Calculated properties

r2SCAN+SOC gives the (010) surface of PtPd5 [C2/m] (16.5 Å film) a WF of 4.9 eV.

vdW-DF3-opt2 predicts that the (110) V₃Rh₇ surface [C2/m, No. 12] (14.5 Å thick film) has a WF of 4.9 eV.

r²SCAN predicts that the (110) Ti₄IrCu surface [P4/mmm, No. 123] (4.2 Å thick film) has a WF of 4.1 eV.

r²SCAN gives the (112̄0) YNi₄ZnSn₂ surface [R3̄m, No. 166] (8.4 Å thick film) a WF of 4.4 eV.

BLYP gives the (100) surface of YTi2Al4 [I4/mmm] (10.3 Å film) a WF of 4.0 eV.

r²SCAN gives the (001) PoSe₃ surface [Im3̄m, No. 229] (17.6 Å thick film) (remark: doubtful: the k-mesh, or the interpolation on it, may be too coarse) a WF of 5.3 eV.

rev-vdW-DF2 gives a sheet of TiSe₂ [P6₃/mmc, No. 194] (number of layers: 2) (remark: doubtful) a WF of 5.8 eV.

GGA-PBEsol gives the (100) MoCo₃Ni₄ surface [I4/mmm, No. 139] (6.9 Å thick film) (remark: doubtful) a WF of 4.8 eV.

HSE12s predicts that the (010) La₃PSe₂ surface [C2/m, No. 12] (6.4 Å thick film) (remark: doubtful) has a WF of 2.6 eV.

GGA-PBEsol gives the (112̄0) MgLaPd₄In₂ surface [R3̄m, No. 166] (4.5 Å thick film) a WF of 3.4 eV.

LDA gives a sheet of YGaI [P3̄m1, No. 164] (number of layers: 2) a WF of 4.4 eV.

r²SCAN predicts that the (110) surface of MnCo2Ga3 [P4/mmm] (7.8 Å film) (remark: doubtful) has a WF of 4.7 eV.

HSE predicts that the (0001) Ca₃Mg₄ surface [P6₃/m, No. 176] (8.2 Å thick film) has a WF of 3.3 eV.

LDA gives the (101) BaMg surface [P4/mmm, No. 123] (12.1 Å thick film) a WF of 1.7 eV.

mTASK gives a (001) film of WAl (~12 Å thick ({100} of the parent cubic lattice), outermost Al replaced by Cu) a WF of 4.3 eV.

optB88-vdW predicts that a (100) film of Au₃SbBi₂ (~14 Å slab cut parallel to the {11-20} planes of the hexagonal parent structure) has a WF of 4.4 eV.

r2SCAN+SOC predicts that the (110) surface of LaY4Au5 [P4/mmm] (10.0 Å film) has a WF of 3.2 eV.

HSE predicts that a (100) film of Cu5Zn2Al (about 7 Å thick ({110} on the underlying tetragonal axes), with Ga for the outermost Al) has a WF of 4.3 eV.

GGA-PBEsol gives the (001) ZrGa₂Al₃ surface [C2/c, No. 15] (11.7 Å thick film) a WF of 4.1 eV.

HSE gives the (100) surface of TiCuGeSi [P4/nmm] (7.2 Å film) a WF of 4.4 eV.

HSE gives the (101̄1) Ta₂Nb₅ surface [R3̄m, No. 166] (7.9 Å thick film) a WF of 3.8 eV.

GGA-PBEsol gives the (001) surface of Sc2NiAl4Si2 [I4/mmm] (9.3 Å film) a WF of 3.3 eV.

AM05 predicts that a (100) film of Zn₂InAl₂ (film thickness ~10 Å, plane indexed on the ordered lattice) has a WF of 4.1 eV.

LDA predicts that the (100) Y₂ScGe₂ surface [P4/mbm, No. 127] (10.9 Å thick film) has a WF of 3.3 eV.

HSE predicts that the (112̄0) La₂Ni₂GeSi surface [P6̄m2, No. 187] (8.1 Å thick film) has a WF of 3.6 eV.

HSE12+SOC predicts that the (100) YCu₂Zn surface [Pnma, No. 62] (6.8 Å thick film) has a WF of 4.1 eV.

r²SCAN gives the (100) surface of MgPtGa3 [I4mm] (3.8 Å film) (remark: doubtful) a WF of 3.7 eV.

r2SCAN+SOC gives the (112̄0) Sr₂PdZn surface [R3m, No. 160] (6.6 Å thick film) a WF of 2.9 eV.

LDA gives the (110) Zr₂TiNi surface [P4mm, No. 99] (4.4 Å thick film) a WF of 4.1 eV.

HISS predicts that the (001) HfZrCuSi₄ surface [Cmcm, No. 63] (3.7 Å thick film) has a WF of 4.4 eV.

r²SCAN predicts that the (100) surface of Zr2WSi2 [P4/mbm] (13.3 Å film) has a WF of 3.9 eV.

SG4 predicts that the (010) Ba₂SrPd surface [Immm, No. 71] (9.1 Å thick film) has a WF of 2.2 eV.